{"compound": "germanium", "space_group": "Fd3̄m, #227", "system": "Ge-site Bi at the (111) ESF, charge +1, relative to its site in the bulk", "method": "r2SCAN (VASP)", "remark": "not checked against measurements", "site energy (1.2 Å from the fault's middle, in cubic stacking) [eV]": -0.013, "site energy (2.0 Å from the fault's middle, in hexagonal stacking) [eV]": -0.073, "site energy (4.5 Å from the fault's middle, in hexagonal stacking) [eV]": -0.068, "site energy (5.3 Å from the fault's middle, in cubic stacking) [eV]": -0.019, "site energy (8.6 Å from the fault's middle, in cubic stacking) [eV]": 0.000}